First-principles data

Task: estimate the DFT-HSE06 result for S on N's site next to Zr on Al's site in wurtzite AlN in P63mc (charge +1, spin 1/2, about Cs symmetry, nucleus: Al with 4 N at 1.86 to 1.90 Å, 3.23 Å from the atom with the most spin, mean of 2 alike) (remark: the sign means little, as η is near 1).
Answer: quadrupole coupling eQVzz/h of ²⁷Al -2.93 MHz and field-gradient asymmetry η 0.95

Q: What does rev-vdW-DF2 give for Fe_3 on hydroxylated m-HfO2(-111) (2.3 terminal and 2.3 bridging OH groups per nm²) (minimum-energy configuration found, non-reacted with the surface) (remark: the same calculation in r2SCAN+rVV10 missed its lab check; may include a change of the surface itself; rests on an intact structure that is metastable against reacting with the surface)?
A: The energy to detach one atom as an isolated adatom is 1.65 eV.

Q: What does rev-vdW-DF2 give for SiHCl3 adsorbed on Ni-terminated δ-Ni2Si(100) (axes b < a < c) precovered with 5.7 Cl per nm² (1.05 nm² cell)?
A: The net Bader charge on the adsorbate is -0.03 e, the work function change on adsorption is -0.07 eV and the highest harmonic wavenumber of the adsorbate is 1816 cm-1.

Q: What does optB88-vdW//rev-vdW-DF2 give for H loss from adsorbed HCOOH to give HCOO* and H* on Mo(321) after preadsorption of 2.4 C5H5 per nm² (cell cross-section 1.67 nm^2) (remark: the same calculation in rev-vdW-DF2 missed its lab check on clean surfaces' barriers; the layer has a lower arrangement that the search missed; any barrier to entering the layer is left out)?
A: The energy of the transition state relative to the gas-phase reactant is -1.39 eV.

Task: estimate the binary-encounter-Bethe (BEB) theory on G0W0 levels//ωB97X-D3(BJ) result for gaseous c-C6H12 (name: cyclohexane) (remark: not checked against measurements).
Answer: electron energy at the peak of the ionization cross section 72 eV

Task: estimate the harmonic transition-state theory on optB88-vdW//rev-vdW-DF2 result for Al(CH3)Cl* dissociation to AlCl* and CH3* on the Al-terminated Al3Ta(110) surface at a precoverage of 9.3 C nm⁻² (cell cross-section 1.4 nm^2) (remark: the same calculation in rev-vdW-DF2 missed its lab check on clean surfaces' barriers; the surface itself rearranges; the layer rearranges into a higher form than its reference, and a lower one may exist; an adsorbed state may be short-lived; the layer has a lower arrangement that the search missed; the search may have missed a lower arrangement of the layer; may include a further rebuilding of the surface; only an estimate, as no saddle converged; may be too fast, as any rise to the separated fragments isn't counted).
Answer: log10 of the forward rate constant in s⁻¹ (200 °C) 8.7, log10 of the forward rate constant in s⁻¹ (300 °C) 9.4 and log10 of the forward rate constant in s⁻¹ (400 °C) 9.8

Q: What does r2SCAN + a Boltzmann size-effect model give for MoCo2B4 in Immm (single-crystalline, (101) top surface, in-plane current with I ⟂ [010], specularity parameter p = 0 at all surfaces) (remark: not checked against measurements; its bulk resistivity comes from a calculation that missed its lab check)?
A: The thin-film resistivity at 295 K (5 nm thick) is 37.5 μΩ cm, the thin-film resistivity at 295 K (10 nm thick) is 27.0 μΩ cm and the thin-film resistivity at 295 K (20 nm thick) is 21.1 μΩ cm.

Task: estimate the rev-vdW-DF2 result for CoCp(CO)2 adsorbed on bare Ta(110) (coverage 0.81 per nm², intact) (remark: the same calculation in r2SCAN+rVV10 missed its lab check).
Answer: adsorption energy (negative if bound) -5.82 eV

Q: What does r2SCAN+rVV10 give for Nb(Al) in ordered In0.75Al0.25As in P-43m (ordered alloy)?
A: The distance from the Nb atom to its nearest neighbour, As (charge +1) is 2.53 Å, the displacement of the Nb atom from the lattice site (charge +1) is 0.01 Å, the distance from the Nb atom to its nearest neighbour, As (charge 0) is 2.56 Å and the displacement of the Nb atom from the lattice site (charge 0) is 0.01 Å.

Q: What does DFT-r2SCAN give for Li(i)–Sn(Ge) in alpha-Ge (at the measured lattice, charge +1, C2v symmetry, local vibrational mode: the 2nd highest of 3)?
A: The share of the mode's kinetic energy (on the defect's Li) is 0.80, the share of the mode's kinetic energy (on a Ge 2.53 Å from the defect's Li, the higher in share of 2 such) is 0.08, the share of the mode's kinetic energy (on a Ge 2.53 Å from the defect's Li, the lower in share of 2 such) is 0.06 and the angle of the motion from a ⟨110⟩ direction (for the defect's Li) is 7 degrees.

Q: What does HSE06 on r2SCAN geometries give for an O atom (bonded to 1 In, 1 Ga and 2 Zn; 3.18 Å from the defect) at an O vacancy with one H 4.6 Å away (charge +1; as H on metal; the missing O was bonded to 1 In and 3 Zn; the metals nearest to the vacant site are Zn at 1.9 Å, Zn at 2.3 Å, In at 2.6 Å, Zn at 2.9 Å and Ga at 3.2 Å) in a-InGaZnO4 model prepared by cooling at 270 K/ps (remark: such values missed their lab check; a learned potential made the glass; includes a lasting rearrangement of the glass)?
A: The quadrupole coupling C_Q of ¹⁷O is 2.76 MHz.

Q: What does binary-encounter-Bethe (BEB) theory on Hartree-Fock orbitals with an ωB97M-V threshold give for gaseous BiPh2 (name: diphenylbismuth) (remark: this method missed its lab check)?
A: The peak total electron-impact ionization cross section is 29.5 Å².